We ran r2SCAN+rVV10 on a surface O atom (bonded to Si, and to Hf of the adsorbate; 0.4 Å below the adsorbate-free surface's top heavy atom) beside the adsorbed product of the step O-Hf(NEt2)3* + H → O-Hf(NEt2)2(NEtCHMe)* + H2 (earlier: Hf(NEt2)4 binds at O-H and loses NEt2 as HNEt2) on α-cristobalite SiO2(101) with 4.9 single silanols per nm² (coverage 0.61 per nm²) (remark: the product may have lower forms) and found that its bond length O-Si is 1.59 Å and its bond length O-Hf (to the adsorbate) is 1.99 Å.